| Compound | System | Theory | Magnetic moment within the C's atomic spheres (at 33.01 fs) [μB] | Magnetic moment within the C's atomic spheres (at 43.8 fs) [μB] | Magnetic moment within the C's atomic spheres (at 55.57 fs) [μB] | Magnetic moment within the C's atomic spheres (at 69.99 fs) [μB] |
|---|---|---|---|---|---|---|
| H-terminated 4H-SiC(0001) with one H bonded to every topmost Si | recoil ejection of C from the surface, kick along the outward normal to the C atom, which has 4 C-Si bonds to the surface and lies 2.10 Å below the highest atom, 0.98 nm² cell at 0 K, one trajectory after a recoil of 19.71 eV | r2SCAN molecular dynamics | 0.96 | 1.09 | 1.11 | 1.07 |